Calculated properties

OC(O)CCO adsorbed on Ir(100) by rev-vdW-DF2 => net atoms-in-molecules (AIM) charge of the adsorbate -0.63 e, ΔΦ_ads at an area of 1.19 nm² per adsorbate 0.23 eV, ω_max of the adsorbate (harmonic) 2088 cm-1
cyclo[C(CHCH2)CH(O)CHCHCH](ads) on Rh(100) by rev-vdW-DF2 => net atoms-in-molecules (AIM) charge of the adsorbate -0.60 e, ΔΦ_ads at an area of 1.16 nm² per adsorbate -0.75 eV, ω_max of the adsorbate (harmonic) 3073 cm-1
NH2 adsorbed on Mo(110) precovered with 1.1 PhMe per nm², 1.75 nm² cell by rev-vdW-DF2 => net atoms-in-molecules (AIM) charge of the adsorbate -0.53 e, work function change upon adsorption, ΔΦ -0.18 eV, ω_max of the adsorbate (harmonic) 3397 cm-1
Al(MeCp)Cl adsorbed on Al-terminated D023-ZrAl3(110) by rev-vdW-DF2 => net atoms-in-molecules (AIM) charge of the adsorbate -0.74 e, ΔΦ_ads at an area of 1.47 nm² per adsorbate -0.29 eV, ω_max of the adsorbate (harmonic) 3129 cm-1
MoCl on Si-terminated Mo3Si(110) with 5.9 preadsorbed Si atoms per nm², 1.35 nm² cell by rev-vdW-DF2 => net atoms-in-molecules (AIM) charge of the adsorbate 0.02 e, work function change upon adsorption, ΔΦ 0.30 eV, ω_max of the adsorbate (harmonic) 372 cm-1
CH3 adsorbed on Al-terminated γ-TiAl(110) precovered with 15.3 Al per nm², 1.37 nm² cell by rev-vdW-DF2 => net atoms-in-molecules (AIM) charge of the adsorbate -0.71 e, work function change upon adsorption, ΔΦ 0.01 eV, ω_max of the adsorbate (harmonic) 3010 cm-1
dicobalt hexacarbonyl tert-butylacetylene adsorbed on Si0.5Ge0.5(100)-(2×1), with one Cl on each dimer atom, coverage 0.41 per nm², intact by r2SCAN+rVV10 (remark: one random arrangement of the alloy) => net QTAIM charge of the adsorbate 0.00 e, adsorption-induced vacuum level shift 0.12 eV
atomic chlorine on the nickel/silicon-terminated NiSi(111) surface precovered with iodine at 5.2 atoms/nm², 1.16 nm² cell by rev-vdW-DF2 (remark: the layer rearranges into a higher form than its reference, and a lower one may exist) => net atoms-in-molecules (AIM) charge of the adsorbate -0.74 e, work function change upon adsorption, ΔΦ 0.04 eV, ω_max of the adsorbate (harmonic) 322 cm-1
AsH3* on bixbyite Y2O3(111) fluorinated with 3.1 bridging F per nm², coverage 0.52 per nm², intact by r2SCAN+rVV10 => net QTAIM charge of the adsorbate 0.03 e, adsorption-induced vacuum level shift -0.13 eV
MgCp2 adsorbed on amorphous Al2O3 with 7.2 F per nm², coverage 0.90 per nm², intact by r2SCAN+rVV10 (remark: partly dissociated, with a bond stretched by over 18%; one small patch, and a learned potential made the glass; the surface is metastable, as it has a lower form; a bond of the surface opens) => net QTAIM charge of the adsorbate 0.15 e, adsorption-induced vacuum level shift -1.16 eV
CH3CH(CH3)NCCH3(ads) on Ni2Al3(10-11) with Al termination by rev-vdW-DF2 => net atoms-in-molecules (AIM) charge of the adsorbate -2.24 e, ΔΦ_ads at an area of 1.21 nm² per adsorbate -0.41 eV, ω_max of the adsorbate (harmonic) 3010 cm-1
SiBr3* on ScSi(010) (Sc/Si termination, cell with c < a < b) by rev-vdW-DF2 => net atoms-in-molecules (AIM) charge of the adsorbate -1.12 e, ΔΦ_ads at an area of 1.16 nm² per adsorbate 1.14 eV, ω_max of the adsorbate (harmonic) 343 cm-1